Calculated properties

- orthorhombic ordered Zr0.25Ti0.75N [Cmmm, No. 65], +0.8% biaxial strain in the (001) plane: DFT (r2SCAN) density of states within about 0.2 eV of the Fermi level 0.419 states/eV per atom, energy relative to the unstrained cell 2.273 meV/atom, mean in-plane stress, positive in tension 4.534 GPa
- ZrCl, sheet, +1.6% biaxial strain in its plane: DFT (LDA) (remark: doubtful) density of states within about 0.2 eV of the Fermi level 0.214 states/eV per atom
- B2 ScMg [Pm-3m]: r2SCAN+SOC density of states within about 0.2 eV of the Fermi level 1.060 states/eV per atom, mean Fermi velocity 3.768 10⁵ m/s
- hexagonal ScTaC2 [P63/mmc, No. 194], on the lattice of ScTaN2: DFT-PBE density of states within about 0.2 eV of the Fermi level 0.158 states/eV per atom
- WMoN2 [Imm2], -1% uniaxial strain along [100]: DFT (r2SCAN) density of states within about 0.2 eV of the Fermi level 0.507 states/eV per atom, mean Fermi velocity 6.046 10⁵ m/s, energy relative to the unstrained cell 1.930 meV/atom, uniaxial stress, positive in tension -5.761 GPa
- hexagonal AlCu [P-6m2, No. 187], on the lattice of CoCu: DFT (r2SCAN) density of states within about 0.2 eV of the Fermi level 0.189 states/eV per atom, mean Fermi velocity 9.610 10⁵ m/s
- tetragonal YInN2 [P4/mmm, No. 123]: SCAN (remark: doubtful) density of states within about 0.2 eV of the Fermi level 0.016 states/eV per atom
- trigonal SnCd2SeTe2 [P3m1, No. 156]: rev-vdW-DF2 density of states within about 0.2 eV of the Fermi level 0.142 states/eV per atom
- tetragonal Si2CGe [P-4m2, No. 115]: DFT-PBE density of states within about 0.2 eV of the Fermi level 0.218 states/eV per atom, mean Fermi velocity 5.088 10⁵ m/s
- tetragonal Ag2PbTiO4 [I-4m2, No. 119]: DFT (r2SCAN) density of states within about 0.2 eV of the Fermi level 0.226 states/eV per atom, spin polarisation near the Fermi level 71.12 %, largest spin moment on one atom 0.198 μB
- hexagonal Sc2AgSiN4 [P-6m2, No. 187]: DFT (LDA) (remark: doubtful) density of states within about 0.2 eV of the Fermi level 0.181 states/eV per atom
- tetragonal PdPtGaAl [P4mm, No. 99], on the lattice of PdNiGaAl: LAK density of states within about 0.2 eV of the Fermi level 0.303 states/eV per atom, mean Fermi velocity 9.758 10⁵ m/s
- tetragonal Pb2ZnSeTe2 [I4mm, No. 107], on the lattice of Pb2CdSeTe2: DFT (LDA) (remark: doubtful) density of states within about 0.2 eV of the Fermi level 0.109 states/eV per atom
- hexagonal VTaSe4 [P-6m2, No. 187], -1.6% biaxial strain in the (0001) plane: PBE+rVV10L density of states within about 0.2 eV of the Fermi level 0.641 states/eV per atom, spin polarisation near the Fermi level -19.25 %, largest spin moment on one atom 0.812 μB
- cubic Ba6In2NF [Fm-3m, No. 225]: AM05 density of states within about 0.2 eV of the Fermi level 0.895 states/eV per atom
- tetragonal CsI3 [I4/mmm, No. 139]: vdW-DF (remark: doubtful) density of states within about 0.2 eV of the Fermi level 1.556 states/eV per atom
- monoclinic AuGaSSe [Cm, No. 8]: PBE+D3(BJ) (remark: doubtful) density of states within about 0.2 eV of the Fermi level 0.218 states/eV per atom
- hexagonal SmOs3Pb2 [P6/mmm, No. 191], at 3 GPa: DFT-PBEsol density of states within about 0.2 eV of the Fermi level 2.852 states/eV per atom, spin polarisation near the Fermi level 59.98 %, largest spin moment on one atom 5.417 μB
- monoclinic ZrNb2IrSi4 [Pm, No. 6]: DFT-PBE density of states within about 0.2 eV of the Fermi level 0.430 states/eV per atom
- orthorhombic W2IrCu [Pmm2, No. 25]: DFT-PBEsol density of states within about 0.2 eV of the Fermi level 0.667 states/eV per atom, mean Fermi velocity 3.931 10⁵ m/s
- W2Mo [Cmme], +3.6% biaxial strain in the (001) plane: DFT (LDA) density of states within about 0.2 eV of the Fermi level 0.531 states/eV per atom, energy relative to the unstrained cell 59.94 meV/atom, mean in-plane stress, positive in tension 16.52 GPa
- tetragonal ordered Mo0.5W0.5B [I41md, No. 109]: LAK density of states within about 0.2 eV of the Fermi level 0.304 states/eV per atom
- rhombohedral MoTiC2 [R-3m, No. 166]: DFT-PBE density of states within about 0.2 eV of the Fermi level 0.342 states/eV per atom, mean Fermi velocity 5.134 10⁵ m/s
- tetragonal NaCuPdH4 [I-4m2, No. 119]: DFT (LDA) (remark: doubtful) density of states within about 0.2 eV of the Fermi level 0.069 states/eV per atom